{"formula": "Ag2Zn3Ga2", "sg": "C2/m", "xc": "r²SCAN", "DOS at the Fermi level [per eV per atom]": 0.29}
{"formula": "calcium cobalt germanide CaCoGe2", "sg": "Cmcm", "xc": "r²SCAN", "DOS at the Fermi level [per eV per atom]": 0.49}
{"formula": "silver gold fluoride Ag2AuF", "sg": "P4/mmm", "xc": "r²SCAN", "DOS at the Fermi level [per eV per atom]": 0.14}
{"formula": "Ca6As2PS", "sg": "P2_1/c", "xc": "r²SCAN+rVV10", "DOS at the Fermi level [per eV per atom]": 0.16}
{"formula": "Rb4FeTeCl12", "sg": "P4/mmm", "xc": "r²SCAN+U+rVV10", "DOS at the Fermi level [per eV per atom]": 0.32}
{"formula": "titanium copper phosphide TiCu2P2", "sg": "P-3m1", "xc": "r²SCAN", "DOS at the Fermi level [per eV per atom]": 0.18}
{"formula": "Hf4Ru12C3", "sg": "P4/mmm", "xc": "r²SCAN", "DOS at the Fermi level [per eV per atom]": 0.52}
{"formula": "Mg4RhAu intermetallic", "sg": "C2/m", "xc": "r²SCAN", "DOS at the Fermi level [per eV per atom]": 0.30}
{"formula": "lutetium chromium boride LuCrB4", "sg": "Pbam", "xc": "r²SCAN", "DOS at the Fermi level [per eV per atom]": 0.034}
{"formula": "Ag2CuGeS4", "sg": "I-4", "xc": "r²SCAN", "DOS at the Fermi level [per eV per atom]": 0.85}
{"formula": "cerium americium nitride CeAm4N5", "sg": "R-3m", "xc": "r²SCAN", "DOS at the Fermi level [per eV per atom]": 0.92}
{"formula": "IrPd2Al4", "sg": "Cmmm", "xc": "r²SCAN", "DOS at the Fermi level [per eV per atom]": 0.27}
{"formula": "barium gallium selenide Ba2GaSe4", "sg": "P2_1/m", "xc": "r²SCAN+rVV10", "DOS at the Fermi level [per eV per atom]": 0.074}
{"formula": "La5B2N6", "sg": "C2/m", "xc": "r²SCAN", "DOS at the Fermi level [per eV per atom]": 0.093}
{"formula": "MgIr2Ga2 intermetallic", "sg": "P4/mbm", "xc": "r²SCAN", "DOS at the Fermi level [per eV per atom]": 0.22}
{"formula": "nickel zirconium tin selenide NiZrSnSe3", "sg": "Cmcm", "xc": "r²SCAN+rVV10", "DOS at the Fermi level [per eV per atom]": 0.11}